Simulation summary

At the HSE06 on r2SCAN geometries level, an O atom (bonded to 3 In and 1 Zn; 3.00 Å from the defect) at interstitial H (charge -1; as H on metal; nearest metals Ga at 1.6 Å, Zn at 1.8 Å, Ga at 2.9 Å, Ga at 3.2 Å and In at 3.4 Å) in amorphous indium gallium zinc oxide with an atomic ratio of In:Ga:Zn = 3:2:1 (remark: such values missed their lab check; a learned potential made the glass; usually not the lowest form at this charge) shows a quadrupole coupling C_Q of ¹⁷O of -2.16 MHz.
According to HSE06 on r2SCAN+rVV10 geometries, a freestanding HfO2 membrane with (112) faces and 8 cation layers, derived from the tetragonal P42/nmc polymorph (atomic oxygen chemisorbed as peroxide, 1 per side in each 36 Å² surface cell, axes of the 3.6 × 3.6 × 5.2 Å cell) (remark: not checked against measurements; the k-mesh can miss a band edge) has an ionisation energy (mean of both faces) of 7.67 eV, an electron affinity (mean of both faces) of 2.18 eV and a computed band gap (counting any surface states) of 5.49 eV.
According to HSE06+D3(BJ), an O vacancy with added F near the interface of amorphous SiO2 on monolayer MoS2 (1.8 Å deep in a-SiO2, measured from interface 1) (remark: one site in one model; shallow levels aren't counted; includes a wider rearrangement of the stack) has a stable charge with the Fermi level at the VBM of monolayer MoS2 of 1 e and a stable charge with the Fermi level at the CBM of monolayer MoS2 of 0.00 e.
According to RPBE//rev-vdW-DF2, the reaction Ru(dmpd)2* → Ru(dmpd)* + dmpd* on Ru(0001) precovered with 7.5 NH per nm² (1.59 nm² cell, dmpd: 2,4-dimethylpentadienyl) (remark: the layer has a lower arrangement that the search missed; the saddle has no imaginary mode on a rigid slab; the clean surface's value is doubtful; the clean surface was searched harder than the layer; the saddle is mainly another motion than the bond's breaking; it binds differently on the clean surface) has an energy of the transition state less that on the clean surface, both relative to the gas of 3.19 eV.
According to rev-vdW-DF2, loss of one H atom from adsorbed AlH(CH3)2 to the surface, forming Al(CH3)2* and H*, on Al-terminated Ni2Al3(10-11) has a Al-H distance in the transition state (breaking bond) of 2.76 Å, a magnitude of the transition state's imaginary frequency (rigid slab) of 86 cm-1, a net Bader charge on the adsorbate in the transition state of -1.32 e and a zero-point correction to the forward barrier of -0.04 eV.
According to LAK on r2SCAN geometries, an In atom (bonded to 6 O; 3.90 Å from the defect) at an O vacancy holding one H (charge +1; as H on metal; the missing O was bonded to 3 In and 1 Ga; nearest metals Ga at 1.9 Å, In at 2.2 Å, In at 2.3 Å, In at 2.7 Å and Zn at 3.0 Å) in amorphous indium gallium zinc oxide with an atomic ratio of In:Ga:Zn = 3:1:2 (remark: such values missed their lab check, which had only other elements; a learned potential made the glass) has a quadrupole coupling C_Q of ¹¹⁵In of -307 MHz.
At the RPBE level, the (111) twin boundary in MnP-type NiSi with interstitial O (1 solute atom per 1.14 nm²) (remark: not checked against measurements) shows a segregation energy from its most stable form, which pushes one Ni off its site into an interstice, in bulk NiSi (negative if bound) (most stable site) of -1.77 eV.
At the DD-r2SCAN level, a defect pair of substitutional nitrogen on the carbon site and substitutional oxygen on the carbon site in 4H-SiC (hexagonal and quasi-cubic C sites, net spin 1 μB at charge 0 and 0 μB at charge -1, metastable configuration at charge 0) (remark: one charge is never the lowest (negative U); it has rearranged away from the named sites; such values missed their lab check) shows a vertical photoionization energy (electron release from charge -1) of 1.30 eV and a vertical emission energy if radiative (hole capture at charge -1) of 2.20 eV.
At the r2SCAN with semicore states level, an O atom (bonded to 1 In, 2 Ga and 1 Zn at 1.88 to 2.21 Å) in amorphous indium gallium zinc oxide with an atomic ratio of In:Ga:Zn = 1:2:1 (pristine, quenched model 6) (remark: such values missed their lab check; a learned potential made the glass; the sign means little, as η is near 1) shows a quadrupole coupling C_Q of ¹⁷O of -2.42 MHz.
At the r2SCAN+rVV10 level, the reaction Pb(NMe2)2* → Pb vacancy + Pb(NMe2)2(g) at a top Pb atom (originally bonded to 7 F) on beta-PbF2 (111) (periodic surface cell, 1.35 nm² in area) (remark: not checked against measurements; may include a rearrangement of the surface; the vacancy's form may be peculiar to r2SCAN+rVV10) shows a desorption energy of the etch product of 1.84 eV.
At the ωB97M-V//r2SCAN+rVV10 level, the etch step *GaCl + *N + HF(g) + HF(g) → *GaCl-F + *N-H + HF(g), where F is shared with Ga and Ga (HF splitting its H-F bond over GaCl and N, with a second HF as the proton's relay) on GaN(0001) with 3 Cl per 4 outermost Ga atoms (site with one N atom initially bonded to four Ga atoms (1.93, 1.94, 1.95, 1.98 Å), 1.05 nm² surface cell) (remark: not checked against measurements; a higher saddle may lie on the way; other bonds change too; the polar slab has an unscreened field; the product isn't quite the equation's; the saddle covers only a later part of the step; the saddle covers only part of the step) shows a reverse barrier (from an intermediate) of 0.84 eV.
According to r2SCAN on r2SCAN+rVV10 geometries, reacted PCl3 (split into P (on Co and Si), 2 × Cl (on Si) and Cl (on Co and Si)) on bare CoSi2(111), ending in a Si-Co-Si trilayer (coverage 0.91 per nm²) (remark: other products may be lower) has a work function with the adsorbate of 5.29 eV.
At the PBE0-D3(BJ)//ωB97X-D3(BJ) level, the reactant complex of the gas-phase oxidative addition Ru(cod)(CO)2 + SiH2Cl2 → Ru(SiH2Cl)(cod)Cl(CO)2 (singlet; cod: 1,5-cyclooctadiene) (remark: not checked against measurements) shows an enthalpy at 298 K relative to the separated reactants of -31.4 kJ/mol.
At the transition-state theory on RPBE with r2SCAN+rVV10's prefactor level, a single Al adatom at an Bi-substituted A-type step of Al(111), with every second edge atom replaced by Bi (remark: the same calculation in r2SCAN+rVV10 missed its lab check on barriers; the adatom is metastable, as it's lower once it enters or rearranges the surface; the added element's arrangement is assumed; only a scale, as the barrier is under 3 kT) shows a rate per path of hopping on the terrace (25 °C) of 3.2e+11 s⁻¹, a rate per path of hopping on the terrace (100 °C) of 5.2e+11 s⁻¹, a rate per path of hopping on the terrace (250 °C) of 9.2e+11 s⁻¹ and a rate per path of hopping on the terrace (400 °C) of 1.3e+12 s⁻¹.
According to rev-vdW-DF2, the reaction Mo(CH2CHCH2)Cp(CO)2* → Mo(CH2CHCH2)(CO)2* + (Cp)* on Mo(110) precovered with 9.1 NH per nm² (slab area 1.75 × 10⁻¹⁴ cm² per cell) (remark: the layer has a lower arrangement that the search missed; the layer rearranges into a higher form than its reference, and a lower one may exist; a lower path may have been missed; DFT didn't follow the whole path) has a Mo-C distance in the transition state (breaking bond) of 3.36 Å, a magnitude of the transition state's imaginary frequency (rigid slab) of 45 cm-1, a net Bader charge on the adsorbate in the transition state of -3.03 e and a zero-point correction to the forward barrier of -0.16 eV.
According to r2SCAN ΔSCF on r2SCAN+rVV10 geometries, a surface N atom (bonded to 4 Al; 0.1 Å below the adsorbate-free surface's top heavy atom) beside intact adsorbed W(CO)6 on AlN(10-10) (clean surface) (surface concentration Γ = 1.08 nm⁻²) (remark: its lab check passed, but had no case like this; at best metastable, as a reacted form is lower; a bond of the surface opens) has a core-level N 1s binding energy (from the vacuum level of the adsorbate-free surface, calibrated to one measured line) of 401.07 eV, a core-level N 1s binding-energy shift (relative to the substrate's own line) of -0.04 eV, an initial-state part of the N 1s shift (relative to the substrate's own line) of -0.15 eV and a final-state (screening) part of the N 1s shift (relative to the substrate's own line) of 0.11 eV.
At the r2SCAN+rVV10 level, Al0.75Sc0.25N (wurtzite), Ca content 8.33% and Zr content 8.33% of cation sites (no applied stress, one quasirandom Al28Sc12Zr4Ca4N48 supercell, lowest-energy route found for polarity inversion of 48 f.u., path unconstrained) shows a volume per cation site (at the transition state) of 24.29 Å³, a c/a ratio (at the transition state) of 1.469 and a computed band gap (at the transition state) of 2.45 eV.
According to transition-state theory on r2SCAN+rVV10, the reaction O-H* + Pt(acac)2 → O-Pt(acac)* + Hacac (first ligand exchange) on α-Al2O3(0001) bearing 15.3 bridging OH per nm² (hydroxylated) (simulation box cross-sectional area: 1.37 nm2) (remark: this method missed its lab check on barriers) has a log10 of the rate constant of crossing the barrier in s⁻¹ (from the adsorbed state, 100 °C) of -15.0, a log10 of the rate constant of crossing the barrier in s⁻¹ (from the adsorbed state, 200 °C) of -9.0, a log10 of the rate constant of crossing the barrier in s⁻¹ (from the adsorbed state, 300 °C) of -5.2 and a log10 of the rate constant of crossing the barrier in s⁻¹ (from the adsorbed state, 400 °C) of -2.4.
According to B2GP-PLYP-D3(BJ)//ωB97X-D3(BJ), gaseous NbCl4(NEtMe) (name: tetrachloro(ethylmethylamido)niobium) (remark: not checked against measurements) has a vertical ionization energy of 9.69 eV, a vertical electron affinity of 2.04 eV, an adiabatic electron affinity of 2.45 eV and an anion vertical detachment energy of 2.69 eV.
At the DFT-r2SCAN level, m-phase Hf0.5Zr0.5O2 (P21/c) containing yttrium at 6.25% and phosphorus at 6.25% of all cations (zero stress, one Hf14Zr14Y2P2O64 special quasirandom structure (SQS)) (remark: not checked against measurements) shows a shortest edge of the pseudocubic cell of 5.177 Å, a middle edge of the pseudocubic cell of 5.187 Å and a longest edge of the pseudocubic cell of 5.386 Å.
According to r2SCAN+rVV10, cation–anion codoped Pca2₁ Hf0.5Zr0.5O2 (Y on 3.12% of cation sites, F on 1.56% of anion sites) (at zero stress, one Zr16Hf15YO63F SQS realization, spatially uniform switching, roles of polar and spacer layers exchanged) (remark: not checked against measurements; another path to the same state is lower) has a switching barrier of 100.5 meV per formula unit.
At the ωB97M-V/SMD//B3LYP-D4 with no outer waters level, aqueous [Cu(NH2OH)3]⁺ (trigonal planar, singlet, ligand bound by 3 amine N, protonated at O on N ×3; ligand, in any protonation state: hydroxylamine) shows a lowest Wiberg bond order from Cu to the ligand's amine N of 0.15 and a highest Wiberg bond order from Cu to the ligand's amine N of 0.21.
According to r2SCAN+rVV10, the reaction Hf-O + H2S → Hf-SH + H-O of one molecule with one Hf-O bond in HfSiO4 (amorphous) (for a single site chosen for its low-energy transition state, bond length 2 Å, the Hf under attack bound to 6 O and the departing O to 1 Si and 1 Hf at 164° to that bond) (remark: barely checked against measurements; a learned potential made the glass; other bonds change too; probably about 0.2 eV too low, to judge by coupled cluster on molecules; the search is unsure in glasses with a metal; the attacked bond doesn't fully break; a higher saddle may lie on the way) has a transition-state energy (relative to the free gas and the empty glass) of -0.35 eV and an activation barrier (from the molecule's lowest state beside the bond) of 0.72 eV.
According to r2SCAN molecular dynamics, one impact of a neutral 25 eV Ar atom on Si(111)-H (one H per top Si atom) with F substituted for H at 7.8 nm⁻² (along the normal, straight-in line passing 1.72 Å from F (z = +1.6 Å) and 1.72 Å from Si (z = 0), z from the top, slab at 0 K, depth convention positive below the host's highest atom) (remark: one trajectory, not a mean) has a kinetic energy of the projectile (at 39.3 fs) of 5.21 eV, a kinetic energy of the projectile (at 45.3 fs) of 0.67 eV, a kinetic energy of the projectile (at 109.6 fs) of 1.34 eV, a kinetic energy of the projectile (at 157.6 fs) of 1.37 eV, a kinetic energy of the projectile (at 205.6 fs) of 1.39 eV and a kinetic energy of the projectile (at 253.6 fs) of 1.43 eV.